Computed values

DFT-PBEsol predicts that URh2Ge2 (I4/mmm) has a unit-cell parameter a of 4.033 Å, a c-axis lattice parameter of 10.34 Å, a mass density of 11.63 g/cm^3 and a mean nearest-neighbour (NN) spacing of 2.566 Å. In the lab, it shows a = 4.155, c = 9.771 Å (ThCr2Si2 type, polycrystal).
DFT (LDA) gives Ir5Ni (P4/mmm) a calculated bandgap of 0.00 eV.
HSEsol predicts that magnesium indium oxide (MgIn2O4) (Cmce) has a calculated bandgap of 2.15 eV.
GAM gives Co5Al7 (Amm2) an average DOS within approximately ±0.4 eV of the Fermi level of 0.852 states/eV per atom, a spin polarisation near the Fermi level of -43.23 % and a maximum site-projected spin moment of 1.194 Bohr magnetons.
SCAN gives ordered In0.5Al0.5P0.5As0.5 (P3m1) a cell volume per atom of 24.1 Å^3/atom.
MS-B86bl gives vanadium dioxide(R) (+2.25% [110]/[001] shear strain) a net spin moment of 0.33 Bohr magnetons per atom.
DFT-PBEsol predicts that NiPtPd4Au2 (I4/mmm) has a cell volume per atom of 14.8 Å^3/atom.
r2SCAN+D3(BJ) gives NbVI6 (P-31m) a maximum site-projected spin moment of 2.467 Bohr magnetons.
optB86b-vdW+U predicts that C4H12CuN2O4 (P21/c) (external pressure of 0.5 GPa) has a maximum site-projected spin moment of 0.678 Bohr magnetons.
DFT-PBEsol predicts that TiWMn (I4mm) (+2% biaxial strain in the (110) plane) has a cell volume per atom of 14.1 Å^3/atom.
PET-OMat-S (machine-learned potential) gives Fe3PdNi12 (P4/mmm) a C44 of 125.0 GPa, a Poisson's ratio (Hill) of 0.283, a longitudinal wave velocity of the polycrystalline aggregate of 5.762 km s⁻¹, a polycrystalline shear wave velocity of 3.169 km s⁻¹ and a Debye characteristic temperature from elastic data of 469.3 K.
DFT-PBEsol predicts that YbBiO4 (I41/amd) (remark: 4f levels left out) has a direction-averaged hole mass mh (harmonic mean) of 1.364 m_0.
DFT-PBEsol gives YVNO (P4/mmm) (remark: doubtful: the gap is so narrow that the bands may be inverted) a conduction-band effective mass of 1.03 m_0.
DFT-r2SCAN predicts that UNiP2 (P4/nmm) has an average DOS within approximately ±0.2 eV of the Fermi level of 0.638 states/eV per atom, a spin polarisation near the Fermi level of 63.47 % and a maximum site-projected spin moment of 1.703 Bohr magnetons.
rVV10 predicts that C12H6Se6 (C2/c) (remark: doubtful) has a direction-averaged hole mass mh (harmonic mean) of 2.754 m_0.
OFR2 gives Rb2TeCl4Br2 (I4/mmm) a conduction-band effective mass of 0.49 m_0.
SevenNet-0 (machine-learned potential) predicts that Ir3RuS8 (R-3) has a Voigt–Reuss–Hill shear modulus of 20.84 GPa, an aggregate Young's modulus Y (VRH) of 59.53 GPa, a C11 of 177.6 GPa, a C12 of 127.3 GPa, a C13 of 123.5 GPa and a C33 of 151.2 GPa.
MACE-MPA-0 (machine-learned potential) predicts that Cd2MgSbBi (Cmc21) (remark: without LO-TO splitting) has an ω_max(Γ) of 174 cm⁻¹.
DFT-HSE06 predicts that NbIr2Al5 (I4/mmm) has an average DOS within approximately ±0.2 eV of the Fermi level of 0.058 states/eV per atom, a Voigt–Reuss–Hill shear modulus of 112.3 GPa, an aggregate Young's modulus Y (VRH) of 275.9 GPa, a C11 of 327.7 GPa, a C12 of 109.5 GPa and a C13 of 97.82 GPa.
DFT-PBEsol predicts that Pb4CdTe5 (C2/m) (external pressure of 1.5 GPa) (remark: doubtful: the gap is so narrow that the bands may be crossed or inverted) has a calculated Eg (direct) of 0.798 eV.
r2SCAN+SOC gives W2CrMn (Fm-3m) a calculated bandgap of 0.00 eV.
MACE-MPA-0 (machine-learned potential) gives NiSiP2 (P-4m2) (+0.5% biaxial strain in the (001) plane) a strain energy of 0.131 meV/atom and an average in-plane stress (σxx + σyy)/2 (tensile > 0) of 0.259 GPa.
vdW-DF-cx predicts that Y2CoMoO6 (R-3) (remark: not the ground state) has a net spin moment of 0.30 Bohr magnetons per atom.
MACE-MPA-0 (machine-learned potential) gives L12 CrPt3 a longitudinal wave velocity of the polycrystalline aggregate of 4.708 km s⁻¹, a polycrystalline shear wave velocity of 2.447 km s⁻¹ and a Debye characteristic temperature from elastic data of 330.1 K.
DFT-r2SCAN gives Be4FeSi (F-43m) a cell volume per atom of 8.2 Å^3/atom.
DFT-r2SCAN gives CoAg4Cu3 (P3m1) a cell volume per atom of 14.6 Å^3/atom.
SG4 predicts that Cr3FeCo4 (Pmm2) (remark: doubtful: it includes the strain energy of another functional's geometry) has an energy relative to the Fmm2 ordering of 0.097 meV/atom.
RPA@r2SCAN predicts that W5Ag3 (Cmm2) has a heat of formation of 0.40 eV atom⁻¹.
DFT-PBEsol predicts that ordered Ge0.5Sn0.25Si0.25O2 (Pmmm) has a conduction-band effective mass of 0.24 m_0.
DFT (LDA) predicts that CsCl-type PdIn ((110) plane strained biaxially by +1.2%) has a cell volume per atom of 17.1 Å^3/atom.
DFT-r2SCAN gives TaRuCu4 (F-43m) a Poisson's ratio (Hill) of 0.336, a longitudinal wave velocity of the polycrystalline aggregate of 5.291 km s⁻¹, a polycrystalline shear wave velocity of 2.629 km s⁻¹ and a Debye characteristic temperature from elastic data of 378.1 K.
DFT-HSE06 gives Li12As2BiP (Imm2) (uniaxial strain ε = -3.6% along [010]) a calculated bandgap of 0.90 eV.